Simulation summary

| Crystal | System | Method | Result |
|---|---|---|---|
| first intermediate along the aqueous pathway for HF cleavage of the Si-N bond of SiF₃-NHCH₃ with H₃O⁺ present (SiCN cluster) | 3 further explicit waters, etchant at 1 mol/L, its parts already together, associative path; at this point: adduct | ωB97M-V/SMD//B3LYP-D4 | Si-N Wiberg bond order (bond to the leaving group) 0.50; intrinsic atomic orbital charge on the central Si 2.04 e; intrinsic atomic orbital charge on the leaving N -0.63 e; Si-O Wiberg bond order (new bond) 0.52 |
| first intermediate in the aqueous cleavage of the Si-N bond of Si(NH2)3-N(SiH3)2 (a cluster model of silicon nitride) by H2O2 (keeping its O-O bond) | 3 further explicit waters, etchant at 1 mol/L, associative path; at this point: adduct | ωB97M-V/SMD//B3LYP-D4 | Si-N Wiberg bond order (bond to the leaving group) 0.62; intrinsic atomic orbital charge on the central Si 1.70 e; intrinsic atomic orbital charge on the leaving N -1.33 e; Si-O Wiberg bond order (new bond) 0.51 |
| second intermediate that forms as the H₂F₃⁻ ion splits the Si–N bond of an aqueous Si(NH₂)₂(OH)-NH₂ cluster used to model Si3N4 | 3 further explicit waters, etchant at 1 mol/L, associative path; at this point: adduct | ωB97M-V/SMD//B3LYP-D4 | Si-N Wiberg bond order (bond to the leaving group) 0.42; intrinsic atomic orbital charge on the central Si 1.81 e; intrinsic atomic orbital charge on the leaving N -0.78 e; Si-F Wiberg bond order (new bond) 0.48 |
| first transition structure for hydrolytic Si–N bond scission aided by NH₃ in Si(NH₂)(OH)₂-N(SiH₃)₂ (a molecular model of silicon nitride) in aqueous medium | 3 further explicit waters, etchant at 1 mol/L, associative path; at this point: Si-O forms and H transfer | ωB97M-V/SMD//B3LYP-D4 | Si-N Wiberg bond order (bond to the leaving group) 0.68; intrinsic atomic orbital charge on the central Si 1.77 e; intrinsic atomic orbital charge on the leaving N -1.33 e; Si-O Wiberg bond order (forming bond) 0.42 |
| the first intermediate in the aqueous cleavage of the Si-N bond of SiF3-N(SiH3)2 (a cluster model of silicon nitride) by acid hydrolysis with H3O⁺ | 1 further explicit water, etchant at 1 mol/L, associative path; at this point: adduct | ωB97M-V/SMD//B3LYP-D4 | Si-N Wiberg bond order (bond to the leaving group) 0.79; intrinsic atomic orbital charge on the central Si 2.00 e; intrinsic atomic orbital charge on the leaving N -1.35 e; Si-O Wiberg bond order (new bond) 0.34 |
| fourth intermediate in the aqueous cleavage of the Si-N bond of Si(NH2)F2-N(SiH3)2 (a cluster model of silicon nitride) by H2PO4⁻ | 3 further explicit waters, etchant at 1 mol/L, associative path; at this point: adduct | ωB97M-V/SMD//B3LYP-D4 | Si-N Wiberg bond order (bond to the leaving group) 0.61; intrinsic atomic orbital charge on the central Si 1.84 e; intrinsic atomic orbital charge on the leaving N -1.32 e |
| the first transition state in the aqueous cleavage of the Si-N bond of Si(OH)3-NHSi(CH3)3 (a cluster model of SiCN) by HF with H3O⁺ | 3 further explicit waters, etchant at 1 mol/L, its parts already together, associative path; at this point: Si-F forms | ωB97M-V/SMD//B3LYP-D4 | Si-N Wiberg bond order (bond to the leaving group) 0.54; intrinsic atomic orbital charge on the central Si 1.90 e; intrinsic atomic orbital charge on the leaving N -0.93 e; Si-F Wiberg bond order (forming bond) 0.17 |